Computed values

Q: What does transition-state theory on rev-vdW-DF2//r2SCAN+rVV10 (no better than guessing on published processes) give for the initial uptake of bis(ethylcyclopentadienyl)ruthenium after the inhibitor (dimethylamino)trimethylsilane (100 Pa; a full layer wherever it stays) on TiN(111), with a full layer of O in the places of the next N, and H on one O in three versus methylated amorphous SiO2 (a model of SiOCH), with 2.8 Si-CH3 and 1.4 OH per nm² (precursor at 10 Pa) (remark: this method missed its lab check on sticking probabilities; first steps on ideal surfaces, not a film's selectivity; one patch of a glass that a learned potential made; the slab may have a lower form; this approach missed its lab check on selectivity; uptake on oxidised TiN is rough)?
A: The log10 of the uptake rate ratio, surface-oxidized TiN versus SiOCH, 150 °C is 10.9, the log10 of the uptake rate ratio, surface-oxidized TiN versus SiOCH, 250 °C is 7.9 and the log10 of the uptake rate ratio, surface-oxidized TiN versus SiOCH, 350 °C is 6.1.